[GGA-PBEsol] Li2TlAsO4 (I-42m): volume = 13.2 A^3/atom
[HSE] L12 FePd3, +1.5% (110) biaxial strain: volume = 14.7 A^3/atom
[GGA-PBEsol] AgCu4 (I4/m): volume = 12.4 A^3/atom
[HSE12] Au2Ag8InSb (C2/m), pressure: 10 GPa: volume = 17.0 A^3/atom
[r²SCAN] Y6BiO12 (R-3): volume = 13.9 A^3/atom
[r2SCAN+D3(BJ)-ATM+SOC] Zr3Ti6CN2 (C2/m): volume = 15.2 A^3/atom
[optB88-vdW] Ca2Au2AsBi (P3m1): volume = 24.8 A^3/atom
[r²SCAN] HfAuZn2 (Fm-3m): volume = 16.2 A^3/atom
[HISS] NaBZrO4 (I-4): volume = 13.7 A^3/atom
[GGA-PBEsol] TiSi3C4 (P3m1): volume = 11.0 A^3/atom
[GGA-PBEsol] Cd3Zn2Se4Te (Cm): volume = 26.8 A^3/atom
[r2SCAN+rVV10] AgScIrPt (F-43m): volume = 16.2 A^3/atom
[GGA-PBEsol] K2PbSe2O8 (R-3m), -2.4% biaxial strain in the (11-20) plane: volume = 14.8 A^3/atom
[PET-OMAD-S (machine-learned potential)] LiSc3Pd4 (Im-3m): volume = 16.5 A^3/atom
[r²SCAN] TaNbC2 (P-6): volume = 12.2 A^3/atom
[SOGGA] InAl3P3Sb (Amm2): volume = 23.3 A^3/atom